r²SCAN+rVV10 shifted to the HSE06 gap run on monoclinic VOF₃ in P2₁/c finished: zero-frequency electronic refractive index = 1.93, electronic dielectric constant = 3.74, refractive index n (λ = 589 nm) = 1.99, long-wavelength refractive-index anisotropy = 0.239, birefringence at 589 nm = 0.269, reciprocal dispersive power = 22
r²SCAN run on tetragonal Ir₂MnV in P4/mmm finished: d ln μ/d ln V of the magnetic moment μ = 1.78, bulk modulus of elasticity = 238 GPa
r²SCAN run on monoclinic Ga₂Zn₃Sr in C2/m finished: zinc 3d occupation number per atom = 10, centre of gravity of the occupied Zn 3d states with respect to the Fermi energy = -7.57 eV, gallium 4s occupation number per atom = 1.5, centre of gravity of the occupied Ga 4s states with respect to the Fermi energy = -6.44 eV, gallium 4p occupation number per atom = 3.3, centre of gravity of the occupied Ga 4p states with respect to the Fermi energy = -2.52 eV
r²SCAN run on cubic AgSbF₆ in Fm3̄m finished: enthalpy of formation = -2.21 eV per atom
r²SCAN run on CaPdGa2Si in Cmcm finished: silicon 3p occupation number per atom = 3.1, centre of gravity of the occupied Si 3p states with respect to the Fermi energy = -3.55 eV
r²SCAN run on orthorhombic In₃Pt₂Mg in Pmc2₁ finished: real permittivity ε′ at 633 nm = -7.4, imaginary permittivity ε″ at 633 nm = 20
r²SCAN+rVV10 run on CsRbSiTe2Se in C2/m finished: me* at 12° from [101] = 0.72 m₀, electron effective mass along b = 0.97 m₀, me* at 10° from [101̄] = 2.0 m₀
HSE run on NaLaTeS in R-3m finished: calculated band gap Eg = 3.05 eV
r²SCAN+SOC run on BaSr2Po3 in P-3m1 finished: spin splitting of the valence band = 0.00 meV, valence-band spin-splitting strength αv = 0.00 eV Å, conduction band spin-splitting energy = 0.00 meV, conduction-band spin-splitting constant α = 0.00 eV Å
r²SCAN shifted to the HSE06 gap run on triclinic K₂CuCr₂O₈·2H₂O in P1̄ finished: zero-frequency electronic refractive index = 1.84, electronic dielectric constant = 3.39, refractive index n (λ = 589 nm) = 1.89, long-wavelength refractive-index anisotropy = 0.050, birefringence at 589 nm = 0.062, reciprocal dispersive power = 26
r²SCAN run on cubic GaPd₇ in Fm3̄m finished: average Pd Bader charge = -0.10 e, average Ga Bader charge = 0.68 e
r²SCAN run on monoclinic RuY₂O₆ in P2₁/c finished: electron effective mass = 1.60 m₀
r²SCAN+rVV10 run on rhombohedral Pu₃LiCl₈ in R3̄m finished: magnetic moment per atom = 1.42 μB/atom
r²SCAN shifted to the HSE06 gap run on ZnSiAsP in Cc finished: principal refractive index at 589 nm (17° from a) = 3.46, refractive index along the b axis at 589 nm = 3.47, RI at 589 nm (19° from the c axis) = 3.51
r²SCAN run on hexagonal Ni₃MgCaB in P6/mmm finished: average Ca Bader charge = 1.32 e, average Mg Bader charge = 1.44 e, average Ni Bader charge = -0.81 e, average B Bader charge = -0.33 e
r²SCAN+SOC run on rhombohedral BaP₂TeO₈ in R32 finished: SOC-corrected r2SCAN band gap = 3.22 eV